r2SCAN predicts that LiCe2HfS5 in Cmc2_1, No. 36 has a magnetisation of 0.14 T and a spin polarisation at Fermi level of 83 %. Experimentally, MnNi3 (L1_2, Pm-3m) has a saturation magnetisation of 1 T. r2SCAN predicts that MnNi3 in Cmmm, No. 65 has a magnetisation of 1.48 T and a spin polarisation at Fermi level of -54 %. r2SCAN gives Mn2CrGeSe6 in R3, No. 146 a magnetisation of 0.57 T and a spin polarisation at Fermi level of 49 %. r2SCAN predicts that Y2Si in Pnma, No. 62 has a magnetisation of 0.28 T and a spin polarisation at Fermi level of -6 %. r2SCAN+U gives Ba5V5O14 in P1, No. 1 a magnetisation of 0.24 T and a spin polarisation at Fermi level of 100 %. r2SCAN+rVV10 gives LiTlPaCl6 in P-31c a magnetisation of 0.043 T. r2SCAN+rVV10 predicts that CsPdPaSe3 in P21/m has a magnetisation of 0.005 T and a spin polarisation at Fermi level of 72 %. r2SCAN gives Fe5Co in P2/m, No. 10 a magnetisation of 2.53 T and a spin polarisation at Fermi level of -55 %. r2SCAN gives CrV2Te4 in C2/m, No. 12 a magnetisation of 0.54 T and a spin polarisation at Fermi level of 99 %. r2SCAN+rVV10 gives K3Gd3P4S16 in C2/c a magnetisation of 0.37 T. r2SCAN+U gives Cs2Cu3CrF12 in R-3m, No. 166 a magnetisation of 0.041 T. r2SCAN predicts that YTiP in P4/nmm, No. 129 has a magnetisation of 0.11 T and a spin polarisation at Fermi level of -4 %.